monoclinic ordered BeTe₀.₆Se₀.₄ [C2], temperature: 300 by r2SCAN+rVV10 -> phonon thermal conductivity κ_ph in the direction where it is highest, from the Boltzmann equation with r2SCAN at 300 K 40.33 W/m·K, κ_L (avg., isotopically pure, 300 K, r2SCAN-BTE) 54.83 W/m·K, Γ_4ph/Γ_total of heat-carrying phonons at 300 K (r2SCAN, BTE) 5.6 %, phonon mean-free-path at a normalised accumulated thermal conductivity of 0.5 at 300 K (Peierls–Boltzmann equation, r²SCAN) 199.9 nm, BTE-calculated LTC along the a axis at 300 K using r2SCAN 38.43 W/m·K, r2SCAN lattice thermal conductivity κ_L in the b direction at 300 K from the phonon Boltzmann equation 35.50 W/m·K
monoclinic silver cadmium aluminum telluride (AgCdAlTe₃) [Cm] by DFT (r2SCAN) -> phonon thermal conductivity κ_ph in the direction where it is highest, from the Boltzmann equation with r2SCAN at 300 K 2.24 W/m·K
monoclinic HgCu₂SiTe₂Se₂ [C2] by r2SCAN+rVV10 -> phonon thermal conductivity κ_ph in the direction where it is highest, from the Boltzmann equation with r2SCAN at 300 K 1.74 W/m·K
stannite ZnCu₂SiTe₄, temperature: 300 by DFT (r2SCAN) -> phonon thermal conductivity κ_ph in the direction where it is highest, from the Boltzmann equation with r2SCAN at 300 K 9.25 W/m·K, κ_L (avg., isotopically pure, 300 K, r2SCAN-BTE) 8.83 W/m·K, Γ_4ph/Γ_total of heat-carrying phonons at 300 K (r2SCAN, BTE) 15.3 %, phonon mean-free-path at a normalised accumulated thermal conductivity of 0.5 at 300 K (Peierls–Boltzmann equation, r²SCAN) 142.9 nm, BTE-calculated LTC along the a axis at 300 K using r2SCAN 9.25 W/m·K, r2SCAN lattice thermal conductivity κ_L in the b direction at 300 K from the phonon Boltzmann equation 9.25 W/m·K